formula & system & method & remark & mean energy of the lowest Ta d resonance in the minority spin channel of the conduction band relative to the VBM [eV] & bottom of the lowest minority-spin Ta d level in the conduction band, above the valence band edge [eV] & maximum energy of the lowest minority-spin Ta d-like conduction-band resonance above E$_{VBM}$ [eV] & occupation of the lowest minority-spin Ta d level in the conduction band [%] & Ta character of the lowest minority spin Ta d-derived conduction-band level [%] \\
\hline
tantalum-doped α-Ga$_{2}$O$_{3}$, R-3c, with Ta substituting for 1.56% of the Ga atoms (6.5×10²⁰ /cm³) & periodic array of neutral dopants, undoped r2SCAN lattice, site symmetry 1, no SOC & TASK on r²SCAN geometries & not checked against measurements; another form is close in energy, and other methods may prefer it; dopant states pin the Fermi level, so the carrier count is an estimate & 6.21 & 6.02 & 6.34 & 0.0 & 69 \\